According to r²SCAN, an O atom (bonded to 2 In and 1 Ga; 2.86 Å from the defect) at an O vacancy (charge 0; the missing O was bonded to 2 Ga and 1 Zn; nearest metals Ga at 1.1 Å, Zn at 2.1 Å, Ga at 2.8 Å, Ga at 3.0 Å and Ga at 3.2 Å) in InGaZnO4 (amorphous) (remark: not checked against measurements; a learned potential made the glass; with the core hole its sign may differ) has an initial-state O 1s binding-energy shift (relative to its element's mean in the defect-free film) of 0.02 eV and an initial-state O 1s binding-energy shift (relative to the same atom without the defect) of 0.02 eV.